DFT results

DFT (r2SCAN) predicts that a self-trapped hole (STH) in Bi2SiO5 (bismuth metasilicate) (space group Cmc21, #36) has a trapping energy of 0.32 eV, a level above valence band of 1.16 eV and a distortion energy of 0.84 eV.
r²SCAN with HSE06 band edges predicts that Be vacancy in BeCN2 (space group I-4m2) (remark: further charges may be stable) has a transition level above valence band (-1/-2) of 2.22 eV and a transition level below conduction band (-1/-2) of 2.79 eV.
DFT (r2SCAN) gives CaY2O4(100) (space group Fd-3m, #227) (terminated by a half-occupied layer of Ca, with 2 O beneath, from the bulk band edges) an ionization potential of 5.3 eV.
r²SCAN+U predicts that the (0001) surface of TbCrTeO6 (space group P-31c) (ending in half a plane of Tb over 3 O, from the bulk band edges) (remark: 4f levels left out) has an ionization potential of 7.0 eV.
r²SCAN+rVV10 gives 3R-niobium(IV) sulfide(0001) (space group R3m, #160) (S-terminated, with Nb beneath, from the bulk band edges) an electron affinity of 6.1 eV.
hybrid DFT (HSE06) predicts that the complex formed by a Mg-for-Zn substitution and a vacant O site (Mg_Zn–Va_O) in InGaZnO4 (indium gallium zinc oxide) (space group P2/m, #10) (an ordered alloy) has a binding energy (positive if they attract) (Mg_Zn(0) + v_O(+2) → Mg_Zn–v_O(+2)) of -0.38 eV and a binding energy (positive if they attract) (Mg_Zn(0) + v_O(0) → Mg_Zn–v_O(0)) of -0.42 eV.
r²SCAN+rVV10 with HSE06 band edges gives H in an interstitial position (H_i) in Cu2MgSiTe4 (space group I-42m, #121) (in the growth that favours it most) a formation energy with Fermi level at valence band top (charge +1) of 1.28 eV and a formation energy with Fermi level at valence band top (charge -1) of 2.25 eV.
DFT (r2SCAN) predicts that a self-trapped electron polaron in cubic zinc thioindate (space group Fd-3m, #227) (remark: no self-trapped carrier was found) has a trapping energy of 0.00 eV.
r²SCAN+rVV10 gives Cs2LiAlP2 (space group Ibam, #72) (remark: The free layer's ionisation energy lies outside the usual range, so it may be wrong) an exfoliation energy of 19.5 meV/Å², an exfoliation energy of 63 meV/atom, a layer ionisation energy of 1.22 eV and a layer electron affinity of 0.88 eV.
r²SCAN with HSE06 band edges gives a S-for-O substitution (S_O) in γ-tellurium(IV) oxide (site 4a at 0.17 0.25 0.22) (remark: further charges may be stable) a unpaired electrons (charge +3) of 1, a unpaired electrons (charge +2) of 0.00 and a unpaired electrons (charge 0) of 0.00.
hybrid DFT (HSE06) gives a (111) slab of HfZrO4 (hafnium zirconate) (space group P4/nbm, #125) (O-terminated, with 2 O beneath, from the bulk band edges) an electron affinity of 2.8 eV.
DFT (r2SCAN) predicts that a (112) slab of CaSi2 (calcium disilicide) (space group I41/amd, #141) (Si-terminated, with Ca beneath) has a surface energy of 0.7 J/m².
DFT (r2SCAN) gives Ba5Nb4O15 (space group P-3m1, #164) a nearest neighbours (Nb–O) of 1.84 Å and a nearest neighbours (Ba–O) of 2.72 Å.
DFT (r2SCAN) predicts that the (211) surface of Ba2CaReO6 (space group P-1) (ending in O over O and Ba2CaReO2) has a surface energy of 1.0 J/m².
hybrid DFT (HSE06) gives Ba2MgTeO6(100) (space group Fm-3m, #225) (O-terminated, with 2 Ba beneath, from the bulk band edges) an electron affinity of 0.9 eV.
r²SCAN+rVV10 predicts that Ti3TaS8 (space group R-3m) has an exfoliation energy of 19.9 meV/Å², an exfoliation energy of 67 meV/atom, an exfoliation energy from a better stacking of 22.4 meV/Å², a layer states at Fermi level of 0.44 per eV per atom and a layer work function of 5.61 eV.
DFT (r2SCAN) gives BiZnO3(01-12) (space group R3, #146) (O-terminated, with O and BiZn beneath and, on the other side, terminated by 2 O, with Bi beneath) a mean surface energy of 0.49 J/m² and a mean tensile surface stress averaged over directions of 1.4 N/m.
DFT (r2SCAN) gives La2NiGa10(001) (space group I4/mmm, #139) (Ga-terminated, with 2 Ga and Ga beneath) a work function of 4.4 eV.
hybrid DFT (HSE06) gives interstitial O in Mg3ZnO4 (space group Pmmm) a transition level above valence band (0/-2) of 3.96 eV and a transition level below conduction band (0/-2) of 0.91 eV.
hybrid DFT (HSE06) predicts that a (010) slab of BiInO3 (bismuth indate) (space group Pna21, #33) (O-terminated, with O and O beneath, from the bulk band edges) has an ionization potential of 6.7 eV.
hybrid DFT (HSE06) predicts that a random solid solution of Cu2ZnGeS3.583Se0.417 (space group I-42m, #121) has a calculated gap bowing of 0.14 eV.
DFT (r2SCAN) gives a (010) slab of Y2Si2O7 (YPS) (space group P21/m, #11) (terminated by a half-occupied layer of Y, with 2 O beneath, from the bulk band edges) an electron affinity of 0.2 eV.
hybrid DFT (HSE06) gives interstitial Cd in CdZnSe2 (space group I-42d) (remark: further charges may be stable) a transition level above valence band (+2/+1) of 1.83 eV, a transition level below conduction band (+2/+1) of 0.07 eV, a transition level above valence band (+1/0) of 1.88 eV and a transition level below conduction band (+1/0) of 0.02 eV.
Experiment gives Bi (phase not stated) a mean surface energy of 0.501 J/m² (509 to 518 K). r²SCAN+rVV10 predicts that elemental bismuth-II(110) (Bi-terminated, with Bi beneath) has a surface energy of 0.5 J/m².